HSE gives Sc_Hf–Al_Hf in baddeleyite-type hafnium oxide (charge -1, spin 1/2, about C1 symmetry, nucleus: Hf with 7 O at 2.03 to 2.28 Å, 3.68 Å from the atom with the most spin) (remark: this charge is never the stable one) an atomic spin population (Voronoi partitioning) of 0.001 electrons.
PBEsol on HSE06 geometries predicts that Cd_Ga–Ca_Ga in gallium nitride (GaN) (charge +1, spin 3/2, about C1 symmetry, nucleus: Cd with 4 N at 2.12 to 2.17 Å, part of the defect, 4.01 Å from the atom with the most spin) (remark: a state with opposed spins is lower; the ground state is unsure) has an atomic spin population (Voronoi partitioning) of 0.068 electrons.
HSE predicts that S_N–B_Al in aluminum nitride (AlN) (charge 0, spin 1/2, about Cs symmetry, nucleus: Al with 4 N at 1.87 to 1.93 Å, 3.09 Å from the atom with the most spin, mean of 2 alike) (remark: this charge is never the stable one) has an atomic spin population (Voronoi partitioning) of 0.013 electrons, a spin-up minus spin-down s occupation in the atom's PAW sphere of 0.002 electrons, a p-projected spin magnetization within the atom's PAW sphere of 0.002 electrons and a d contribution to the site's PAW-sphere spin magnetisation of 0.002 electrons.
PBEsol on HSE06 geometries predicts that Cr_i–Zn_Si in silicon (Si) (charge +1, spin 3/2, about C3v symmetry, nucleus: Si with 4 Si at 2.34 to 2.35 Å, 4.9 Å from the atom with the most spin, mean of 3 alike) (remark: may be spin-contaminated) has an atomic spin population (Voronoi partitioning) of 0.018 electrons.
DD-PBE0 on HSE06 geometries predicts that Cr_Si in 3C-silicon carbide (F-43m) (3C polytype, charge 0, spin 1, about Td symmetry, nucleus: Cr with 4 C at 1.95 Å, part of the defect and with the most spin) has an atomic spin population (Voronoi partitioning) of 2.104 electrons.
r²SCAN on HSE06 geometries predicts that N_O–Ga_Sn in rutile tin dioxide (P4_2/mnm) (charge -1, spin 1/2, about C2v symmetry, nucleus: Ga with 5 O at 1.98 to 2.04 Å and 1 N at 2.03 Å, part of the defect, 2.03 Å from the atom with the most spin) has an atomic spin population (Voronoi partitioning) of -0.007 electrons.
HSE predicts that Cr_La in hexagonal lanthanum oxide (P-3m1) (charge -1, spin 2, about C1 symmetry, nucleus: La with 7 O at 2.34 to 2.96 Å, 3.98 Å from the atom with the most spin) has an atomic spin population (Voronoi partitioning) of 0.003 electrons, a d contribution to the site's PAW-sphere spin magnetisation of 0.002 electrons and a f-electron spin density integrated over the atomic PAW sphere of 0.001 electrons.
DD-PBE0 on HSE06 geometries predicts that Ta_Zr–Cl_O in monoclinic zirconia (charge 0, spin 1, on the O site with 3 Zr at a mean 2.09 Å, about C1 symmetry, nucleus: Zr with 7 O at 2.05 to 2.28 Å, 3.19 Å from the atom with the most spin) has an atomic spin population (Voronoi partitioning) of 0.062 electrons.